Computed values

Crystal & Space group & Case & Theory & Remark & Result \\
\hline
Fe$_{2}$GePY & I4mm & - & GGA-PBEsol & - & lattice constant a 3.884 Å; lattice constant c 9.612 Å; density 6.969 g/cm³; mean distance to the nearest neighbour 2.376 Å; shortest distance between two atoms 2.185 Å \\
(001) MnMo$_{2}$V$_{6}$ surface & C2/m & thickness t = 18.9 Å & LDA & - & density of states within about 0.2 eV of the Fermi level 1.048 states/eV per atom \\
B$_{4}$InN$_{4}$P & R3m & neutral B vacancy (site 1 of 4), 40-atom supercell & HSEsol & - & density of states within about 0.4 eV of the Fermi level 0.117 states/eV per atom \\
AlGa$_{2}$InP$_{4}$ & P3m1 & neutral Ga vacancy (site 1 of 2), relative to the pure elements, supercell of 32 atoms & rSCAN & doubtful: it includes the strain energy of another functional's geometry & formation energy 4.59 eV \\
PtPdTe3S & - & Ni substituting for Pt in a sheet, 1 in 4 & HSE & doubtful & work function 4.41 eV \\
(100) Ni$_{2}$Si$_{2}$Zr surface & I4/mmm & thickness t = 11.2 Å & HSE & doubtful: it includes the strain energy of another functional's geometry & surface energy 2.50 J/m² \\
(110) MnP-type palladium monogermanide surface & - & thickness t = 9.1 Å & GGA-PBEsol & - & work function 4.50 eV \\
Bi$_{2}$CaS$_{4}$ & - & sheet & r²SCAN & - & electron affinity 4.78 eV \\
AgAu$_{5}$Ga$_{2}$ & I4/mcm & neutral Ga vacancy, relative to the pure elements, supercell of 32 atoms & MS-PBEl & doubtful: it includes the strain energy of another functional's geometry & formation energy 0.36 eV \\
AgCu$_{21}$Ir$_{2}$ & P2/m & - & HSE & - & theoretical band gap 0.00 eV \\
CdNa$_{2}$Se$_{4}$Si & I-42m & neutral Cu interstitial, relative to the pure elements, supercell of 32 atoms & PET-OMAD-S (machine-learned potential) & - & formation energy 1.11 eV \\
CO$_{4}$Si & P1 & - & mTASK & doubtful & hole mass (harmonic mean over directions) 4.095 m_e \\